Relaxed structures from a DFT study of interstitial B at the 30° Shockley partial in Ge (Fd-3m)

They can include metastable forms and reference structures, such as a clean host or a free molecule. Learned potentials proposed many of the starting structures, and made any amorphous part.

The defect in the dipole's cell (BGe576), relaxed in r2SCAN:
577
Lattice="21.4749 -19.7064 0.976 20.3655 19.7064 -0.8394 0 0 16.0607" pbc="T T T"
Ge 12.516 9.419 -0.322
Ge 28.771 10.254 -0.291
Ge 17.222 6.143 -0.161
Ge 24.185 6.142 -0.154
Ge 26.492 6.965 -0.212
Ge 26.47 9.415 -0.209
Ge 14.857 10.229 -0.195
Ge 14.889 12.698 -0.158
Ge 17.276 3.685 -0.102
Ge 19.543 6.959 -0.14
Ge 19.524 9.418 -0.144
Ge 21.843 10.236 -0.148
Ge 21.852 12.696 -0.108
Ge 17.226 13.516 -0.101
Ge 24.167 13.517 -0.145
Ge 24.206 15.974 -0.071
Ge 17.302 15.978 -0.004
Ge 19.633 16.81 -0.002
Ge 12.93 -0.429 0.148
Ge 15.195 0.404 0.065
Ge 12.969 -2.9 0.281
Ge 29.337 -6.948 0.424
Ge 10.747 -6.302 0.455
Ge 10.74 -3.895 0.455
Ge 8.409 -7.021 0.579
Ge 31.719 -6.277 0.652
Ge 6.141 -2.892 0.7
Ge 31.968 -3.872 0.762
Ge 6.2 -0.406 0.875
Ge 3.944 0.433 0.978
Ge 34.218 -2.942 1.125
Ge 41.287 -0.422 1.119
Ge 38.997 0.414 1.185
Ge 4.229 2.891 1.205
Ge 6.598 3.691 1.28
Ge 34.278 -0.449 1.384
Ge 6.647 6.159 1.369
Ge 34.561 3.762 1.496
Ge 34.583 6.201 1.535
Ge 8.997 6.939 1.584
Ge 29.958 7.003 1.65
Ge 32.261 2.975 1.684
Ge 29.943 9.444 1.683
Ge 11.377 10.199 1.7
Ge 9.595 -0.652 1.789
Ge 11.43 2.811 1.752
Ge 13.751 3.669 1.829
Ge 27.721 3.672 1.795
Ge 13.71 6.134 1.754
Ge 27.67 6.135 1.769
Ge 16.039 6.954 1.833
Ge 16.031 9.417 1.826
Ge 25.311 10.231 1.808
Ge 25.311 12.682 1.843
Ge 30.125 -0.442 1.894
Ge 18.454 2.863 1.929
Ge 25.418 2.865 1.892
Ge 20.766 3.682 1.924
Ge 20.708 6.14 1.876
Ge 23.022 6.958 1.856
Ge 22.999 9.413 1.855
Ge 18.358 10.236 1.864
Ge 18.379 12.698 1.909
Ge 20.703 13.52 1.913
Ge 23.253 -0.415 2.028
Ge 25.551 0.409 1.968
Ge 20.763 15.98 2.001
Ge 23.08 16.812 1.964
Ge 16.282 -0.419 2.125
Ge 11.744 0.384 2.129
Ge 18.583 0.407 2.075
Ge 18.758 -16.819 2.199
Ge 21.08 -15.985 2.175
Ge 21.138 -13.525 2.25
Ge 21.089 -3.686 2.186
Ge 16.421 -2.876 2.216
Ge 23.41 -2.869 2.171
Ge 16.524 -12.69 2.306
Ge 23.464 -12.704 2.264
Ge 16.528 -10.239 2.33
Ge 23.487 -10.241 2.294
Ge 18.84 -9.419 2.29
Ge 25.816 -9.425 2.34
Ge 18.82 -6.963 2.273
Ge 25.811 -6.959 2.313
Ge 14.173 -6.167 2.342
Ge 21.135 -6.143 2.258
Ge 14.128 -3.711 2.286
Ge 28.128 -3.676 2.26
Ge 32.252 0.615 2.329
Ge 11.896 -9.465 2.449
Ge 28.142 -6.141 2.4
Ge 9.58 -3.008 2.429
Ge 30.472 -2.86 2.393
Ge 30.5 -10.282 2.519
Ge 11.882 -7.024 2.474
Ge 7.253 -6.214 2.606
Ge 32.899 -7.051 2.675
Ge 7.274 -3.775 2.655
Ge 35.236 -6.203 2.849
Ge 7.574 0.378 2.801
Ge 37.716 -2.904 3.038
Ge 2.828 -0.421 2.98
Ge 0.542 0.419 3.047
Ge 35.41 -3.748 3.052
Ge 37.902 -0.435 3.203
Ge 35.64 0.393 3.286
Ge 7.797 2.826 3.271
Ge 35.7 2.878 3.452
Ge 10.174 6.078 3.631
Ge 33.428 7.007 3.56
Ge 10.168 3.583 3.687
Ge 31.101 3.868 3.655
Ge 31.092 6.278 3.669
Ge 12.535 9.379 3.73
Ge 28.788 10.237 3.719
Ge 28.873 2.865 3.805
Ge 12.518 6.908 3.753
Ge 26.506 6.961 3.786
Ge 26.478 9.415 3.797
Ge 14.866 10.214 3.838
Ge 28.92 0.384 3.884
Ge 14.943 2.856 3.883
Ge 21.947 2.864 3.937
Ge 17.266 3.678 3.916
Ge 24.251 3.685 3.897
Ge 17.213 6.139 3.858
Ge 24.197 6.141 3.856
Ge 19.535 6.958 3.877
Ge 19.521 9.418 3.874
Ge 21.841 10.238 3.867
Ge 14.898 12.682 3.889
Ge 21.858 12.699 3.909
Ge 17.231 13.508 3.934
Ge 24.175 13.522 3.869
Ge 24.225 15.98 3.945
Ge 26.644 -0.418 4.023
Ge 22.089 0.407 4.032
Ge 19.648 16.807 4.045
Ge 19.791 -0.413 4.069
Ge 15.067 0.402 4.113
Ge 17.335 15.968 4.062
Ge 22.216 -16.815 4.178
Ge 17.633 -15.982 4.231
Ge 24.556 -15.984 4.197
Ge 17.6 -3.695 4.219
Ge 24.578 -3.691 4.211
Ge 19.905 -2.87 4.181
Ge 26.9 -2.866 4.23
Ge 12.761 -0.455 4.226
Ge 17.672 -13.524 4.295
Ge 24.62 -13.522 4.276
Ge 19.986 -12.701 4.266
Ge 26.959 -12.71 4.341
Ge 19.998 -10.241 4.295
Ge 15.368 -9.425 4.346
Ge 22.317 -9.423 4.297
Ge 15.348 -6.973 4.336
Ge 22.3 -6.963 4.277
Ge 17.654 -6.15 4.281
Ge 24.622 -6.15 4.302
Ge 12.969 -2.903 4.302
Ge 13.068 -10.267 4.426
Ge 26.99 -10.239 4.364
Ge 29.345 -6.946 4.44
Ge 29.331 -9.43 4.493
Ge 10.7 -6.174 4.478
Ge 10.681 -3.71 4.486
Ge 31.718 -3.606 4.488
Ge 8.406 -7.021 4.593
Ge 31.689 -6.104 4.573
Ge 6.184 -2.921 4.709
Ge 6.397 -0.454 4.823
Ge 4.094 0.412 4.946
Ge 32.309 0.624 4.894
Ge 34.11 -2.872 4.952
Ge 41.234 -0.423 5.188
Ge 4.252 2.881 5.21
Ge 34.451 -0.427 5.266
Ge 38.948 0.418 5.267
Ge 6.613 3.683 5.277
Ge 6.656 6.155 5.374
Ge 34.582 3.77 5.474
Ge 34.59 6.208 5.544
Ge 32.287 2.978 5.57
Ge 9.002 6.942 5.595
Ge 29.952 7.015 5.713
Ge 29.942 9.452 5.722
Ge 11.349 10.269 5.682
Ge 30.249 -0.376 5.846
Ge 11.4 2.792 5.784
Ge 27.704 3.699 5.807
Ge 13.703 6.113 5.792
Ge 27.658 6.156 5.79
Ge 25.309 10.231 5.814
Ge 18.457 2.863 5.938
Ge 25.409 2.869 5.911
Ge 13.736 3.645 5.861
Ge 20.767 3.683 5.932
Ge 20.711 6.14 5.885
Ge 16.035 6.941 5.859
Ge 23.023 6.958 5.862
Ge 16.032 9.405 5.854
Ge 22.999 9.413 5.865
Ge 18.36 10.227 5.888
Ge 18.384 12.69 5.936
Ge 25.307 12.679 5.86
Ge 20.708 13.516 5.932
Ge 25.513 0.412 6.027
Ge 20.777 15.976 6.032
Ge 23.097 16.811 5.984
Ge 16.317 -0.422 6.087
Ge 23.221 -0.415 6.072
Ge 18.604 0.408 6.052
Ge 18.754 -16.815 6.228
Ge 21.078 -15.982 6.201
Ge 21.067 -3.688 6.204
Ge 16.427 -2.878 6.218
Ge 23.378 -2.87 6.194
Ge 21.135 -13.522 6.27
Ge 16.53 -12.686 6.315
Ge 23.461 -12.698 6.283
Ge 16.528 -10.235 6.345
Ge 23.485 -10.235 6.31
Ge 18.839 -9.418 6.307
Ge 18.814 -6.963 6.293
Ge 25.811 -6.952 6.329
Ge 14.18 -6.169 6.349
Ge 21.127 -6.146 6.277
Ge 14.135 -3.715 6.304
Ge 28.108 -3.656 6.292
Ge 11.57 0.357 6.253
Ge 11.897 -9.464 6.436
Ge 25.816 -9.419 6.359
Ge 11.887 -7.027 6.436
Ge 28.144 -6.127 6.409
Ge 30.445 -2.8 6.383
Ge 30.496 -10.277 6.533
Ge 32.841 -6.949 6.633
Ge 7.248 -6.221 6.626
Ge 9.55 -2.998 6.579
Ge 7.255 -3.784 6.704
Ge 35.189 -6.164 6.85
Ge 2.9 -0.42 6.944
Ge 7.389 0.418 6.926
Ge 35.231 -3.694 6.993
Ge 37.592 -2.89 7.019
Ge 0.613 0.42 7.026
Ge 9.526 -0.646 7.254
Ge 37.74 -0.417 7.255
Ge 7.762 2.851 7.306
Ge 35.435 0.443 7.366
Ge 35.649 2.911 7.475
Ge 10.165 6.089 7.649
Ge 33.431 7.012 7.572
Ge 10.152 3.594 7.709
Ge 31.152 3.706 7.655
Ge 31.135 6.167 7.673
Ge 12.505 9.44 7.729
Ge 28.772 10.256 7.735
Ge 28.857 2.909 7.816
Ge 12.501 6.949 7.76
Ge 26.484 6.98 7.795
Ge 26.467 9.425 7.808
Ge 14.85 10.239 7.843
Ge 29.052 0.463 7.852
Ge 14.965 2.846 7.897
Ge 21.932 2.865 7.95
Ge 17.278 3.68 7.931
Ge 24.234 3.692 7.909
Ge 17.226 6.138 7.875
Ge 24.182 6.147 7.869
Ge 19.547 6.955 7.893
Ge 19.529 9.414 7.893
Ge 21.848 10.234 7.885
Ge 14.867 12.712 7.89
Ge 21.857 12.693 7.928
Ge 17.208 13.521 7.938
Ge 24.171 13.514 7.888
Ge 26.748 -0.4 8.009
Ge 24.217 15.972 7.969
Ge 19.6 16.809 8.043
Ge 19.732 -0.416 8.091
Ge 15.198 0.399 8.097
Ge 22.025 0.408 8.051
Ge 17.246 15.984 8.054
Ge 22.233 -16.814 8.19
Ge 24.57 -15.985 8.203
Ge 17.584 -3.693 8.236
Ge 24.556 -3.681 8.225
Ge 19.885 -2.871 8.2
Ge 26.874 -2.854 8.246
Ge 12.932 -0.43 8.179
Ge 17.608 -15.986 8.252
Ge 17.66 -13.525 8.314
Ge 24.626 -13.522 8.286
Ge 19.979 -12.703 8.285
Ge 19.996 -10.242 8.311
Ge 22.316 -9.422 8.314
Ge 22.301 -6.961 8.292
Ge 17.643 -6.149 8.3
Ge 24.623 -6.142 8.318
Ge 12.972 -2.901 8.311
Ge 26.966 -12.715 8.352
Ge 13.052 -10.247 8.441
Ge 26.989 -10.242 8.379
Ge 15.363 -9.429 8.363
Ge 15.337 -6.977 8.355
Ge 29.325 -9.423 8.508
Ge 29.326 -6.936 8.458
Ge 10.749 -6.301 8.485
Ge 10.743 -3.895 8.485
Ge 31.668 -3.578 8.482
Ge 8.411 -7.02 8.606
Ge 31.659 -6.076 8.59
Ge 6.149 -2.892 8.736
Ge 6.204 -0.406 8.909
Ge 34.028 -2.84 8.994
Ge 3.947 0.434 9.014
Ge 41.285 -0.424 9.156
Ge 38.996 0.411 9.226
Ge 4.231 2.893 9.239
Ge 6.6 3.695 9.313
Ge 34.26 -0.384 9.385
Ge 6.647 6.163 9.402
Ge 34.558 3.772 9.522
Ge 34.583 6.209 9.564
Ge 8.996 6.948 9.614
Ge 32.248 3.011 9.713
Ge 29.954 7.017 9.679
Ge 29.943 9.454 9.711
Ge 11.332 10.304 9.707
Ge 9.598 -0.652 9.822
Ge 11.433 2.811 9.782
Ge 27.679 3.751 9.81
Ge 13.712 6.135 9.784
Ge 27.65 6.191 9.788
Ge 25.315 10.228 9.837
Ge 30.061 -0.326 9.948
Ge 25.4 2.881 9.913
Ge 13.754 3.669 9.861
Ge 20.713 6.136 9.907
Ge 16.04 6.957 9.864
Ge 23.025 6.956 9.886
Ge 16.029 9.423 9.857
Ge 23.004 9.411 9.885
Ge 18.358 10.238 9.895
Ge 18.371 12.701 9.94
Ge 25.316 12.678 9.873
Ge 20.698 13.52 9.943
Ge 23.219 -0.409 10.044
Ge 25.507 0.424 9.981
Ge 18.457 2.86 9.96
Ge 20.768 3.679 9.955
Ge 20.753 15.98 10.03
Ge 23.075 16.81 9.994
Ge 18.584 0.405 10.107
Ge 18.756 -16.82 10.235
Ge 21.079 -15.985 10.209
Ge 21.061 -3.686 10.217
Ge 16.424 -2.878 10.247
Ge 23.366 -2.863 10.208
Ge 16.285 -0.423 10.157
Ge 11.747 0.384 10.16
Ge 21.137 -13.525 10.282
Ge 16.525 -12.686 10.337
Ge 23.463 -12.703 10.296
Ge 23.483 -10.24 10.326
Ge 18.84 -9.418 10.322
Ge 18.819 -6.962 10.306
Ge 25.801 -6.955 10.348
Ge 21.132 -6.143 10.293
Ge 14.131 -3.711 10.317
Ge 28.041 -3.654 10.311
Ge 30.34 -2.754 10.33
Ge 32.231 0.661 10.349
Ge 16.528 -10.235 10.361
Ge 25.812 -9.421 10.373
Ge 14.175 -6.166 10.373
Ge 28.126 -6.125 10.432
Ge 30.49 -10.271 10.55
Ge 11.898 -9.46 10.481
Ge 11.884 -7.022 10.505
Ge 9.587 -3.009 10.461
Ge 7.258 -6.217 10.637
Ge 32.811 -6.899 10.67
Ge 7.283 -3.778 10.687
Ge 7.579 0.379 10.832
Ge 35.168 -6.146 10.862
Ge 37.532 -2.896 11.047
Ge 2.827 -0.422 11.012
Ge 35.119 -3.682 11.068
Ge 0.54 0.419 11.08
Ge 37.868 -0.44 11.227
Ge 35.61 0.397 11.325
Ge 7.8 2.828 11.302
Ge 35.684 2.88 11.479
Ge 33.429 7.01 11.592
Ge 10.171 3.587 11.715
Ge 31.09 3.894 11.688
Ge 10.175 6.084 11.657
Ge 31.09 6.297 11.7
Ge 12.515 9.422 11.722
Ge 28.795 0.551 11.848
Ge 28.826 2.981 11.808
Ge 12.511 6.938 11.761
Ge 26.503 6.972 11.828
Ge 26.478 9.422 11.834
Ge 28.79 10.237 11.754
Ge 14.947 2.853 11.911
Ge 17.27 3.677 11.947
Ge 24.249 3.688 11.933
Ge 17.217 6.138 11.886
Ge 24.197 6.144 11.889
Ge 19.539 6.956 11.907
Ge 19.524 9.417 11.901
Ge 14.851 10.243 11.851
Ge 21.844 10.236 11.897
Ge 14.864 12.715 11.894
Ge 21.86 12.696 11.935
Ge 24.178 13.516 11.898
Ge 26.589 -0.398 12.022
Ge 21.947 2.864 11.97
Ge 17.206 13.521 11.951
Ge 17.261 15.984 12.047
Ge 24.228 15.977 11.969
Ge 19.599 16.81 12.048
Ge 19.791 -0.413 12.103
Ge 15.072 0.4 12.145
Ge 22.087 0.408 12.069
Ge 22.215 -16.815 12.21
Ge 24.554 -15.983 12.229
Ge 24.548 -3.675 12.236
Ge 19.9 -2.87 12.222
Ge 17.621 -15.982 12.261
Ge 17.669 -13.524 12.326
Ge 24.618 -13.521 12.308
Ge 19.984 -12.7 12.298
Ge 19.998 -10.24 12.327
Ge 22.319 -9.418 12.33
Ge 22.305 -6.959 12.312
Ge 17.655 -6.15 12.314
Ge 24.626 -6.134 12.341
Ge 17.598 -3.695 12.255
Ge 12.974 -2.903 12.335
Ge 26.849 -2.842 12.289
Ge 12.764 -0.455 12.258
Ge 26.956 -12.708 12.374
Ge 26.983 -10.238 12.397
Ge 15.369 -9.423 12.378
Ge 15.349 -6.972 12.369
Ge 13.07 -10.265 12.458
Ge 29.319 -9.429 12.525
Ge 29.317 -6.948 12.476
Ge 10.702 -6.173 12.51
Ge 10.686 -3.71 12.519
Ge 31.353 -3.504 12.514
Ge 8.408 -7.022 12.626
Ge 31.61 -6.018 12.633
Ge 6.187 -2.923 12.736
Ge 6.398 -0.455 12.852
Ge 32.206 0.585 12.896
Ge 4.095 0.412 12.974
Ge 33.889 -2.803 13.138
Ge 41.217 -0.423 13.212
Ge 4.253 2.881 13.24
Ge 34.38 -0.393 13.302
Ge 38.928 0.416 13.29
Ge 6.614 3.684 13.306
Ge 6.657 6.155 13.403
Ge 34.551 3.741 13.504
Ge 32.247 2.939 13.59
Ge 34.579 6.185 13.574
Ge 9.003 6.943 13.623
Ge 30.054 -0.476 13.654
Ge 11.351 10.276 13.694
Ge 11.4 2.794 13.812
Ge 13.7 6.122 13.801
Ge 27.657 6.165 13.835
Ge 29.954 7.015 13.752
Ge 29.943 9.452 13.758
B 30.084 -2.553 13.9
Ge 25.408 2.871 13.947
Ge 13.735 3.651 13.88
Ge 27.699 3.714 13.86
Ge 20.713 6.139 13.918
Ge 16.032 6.948 13.878
Ge 23.026 6.956 13.898
Ge 16.026 9.414 13.865
Ge 23 9.411 13.898
Ge 18.356 10.232 13.907
Ge 25.311 10.226 13.855
Ge 18.379 12.695 13.946
Ge 25.307 12.676 13.894
Ge 18.461 2.863 13.971
Ge 20.771 3.682 13.968
Ge 20.705 13.518 13.951
Ge 20.764 15.978 14.03
Ge 23.087 16.811 13.997
Ge 16.322 -0.421 14.122
Ge 23.226 -0.413 14.109
Ge 18.611 0.408 14.09
Ge 25.516 0.415 14.065
Ge 21.072 -15.978 14.23
Ge 21.072 -3.687 14.244
Ge 28.275 -3.511 14.242
Ge 23.383 -2.869 14.238
Ge 18.746 -16.815 14.255
Ge 21.138 -13.515 14.3
Ge 16.519 -12.696 14.346
Ge 23.466 -12.685 14.314
Ge 23.501 -10.216 14.342
Ge 18.836 -9.422 14.339
Ge 18.815 -6.965 14.326
Ge 21.128 -6.145 14.311
Ge 14.137 -3.714 14.339
Ge 16.429 -2.878 14.254
Ge 11.571 0.358 14.282
Ge 16.524 -10.243 14.376
Ge 25.835 -9.383 14.39
Ge 25.858 -6.901 14.366
Ge 14.181 -6.168 14.381
Ge 28.194 -6.022 14.438
Ge 11.898 -9.465 14.469
Ge 11.888 -7.028 14.469
Ge 30.498 -10.277 14.557
Ge 9.549 -2.998 14.609
Ge 32.839 -6.942 14.652
Ge 7.247 -6.222 14.658
Ge 7.254 -3.785 14.733
Ge 35.188 -6.149 14.879
Ge 35.244 -3.682 15.047
Ge 37.597 -2.886 15.048
Ge 31.824 -2.329 14.987
Ge 2.896 -0.42 14.967
Ge 0.607 0.42 15.046
Ge 7.388 0.417 14.954
Ge 9.525 -0.645 15.283
Ge 37.721 -0.414 15.281
Ge 7.762 2.85 15.335
Ge 35.402 0.425 15.407
Ge 35.635 2.894 15.509
Ge 33.43 7.002 15.603
Ge 10.151 3.593 15.737
Ge 31.152 3.682 15.687
Ge 10.166 6.086 15.676
Ge 31.137 6.148 15.708
Ge 29.093 0.378 15.82
Ge 28.876 2.84 15.834
Ge 12.506 6.937 15.777
Ge 14.961 2.853 15.923
Ge 26.771 -0.408 16.045
Ge 21.939 2.863 15.988
Ge 24.243 3.687 15.951
Ge 19.745 -0.415 16.131
Ge 22.043 0.406 16.095
Ge 22.231 -16.814 16.215
Ge 24.568 -15.985 16.23
Ge 24.622 -3.674 16.246
Ge 19.893 -2.871 16.238
Ge 26.964 -2.86 16.233
Ge 17.596 -15.993 16.28
Ge 17.656 -13.531 16.342
Ge 24.627 -13.522 16.314
Ge 19.976 -12.705 16.314
Ge 19.999 -10.243 16.341
Ge 22.32 -9.419 16.344
Ge 22.312 -6.957 16.322
Ge 17.642 -6.15 16.331
Ge 24.635 -6.134 16.347
Ge 17.589 -3.692 16.272
Ge 26.966 -12.717 16.38
Ge 26.993 -10.244 16.407
Ge 15.361 -9.432 16.394
Ge 15.336 -6.98 16.386
Ge 13.051 -10.255 16.472
Ge 29.329 -9.431 16.534
